- Mg4Sc5Ti (space group P4/mmm, no. 123): r2SCAN absorption cross section per unit volume of a small sphere in water from 400 to 700 nm 22 μm²/μm³, absorption cross section per unit volume of a small sphere in water from 700 to 1350 nm 6.3 μm²/μm³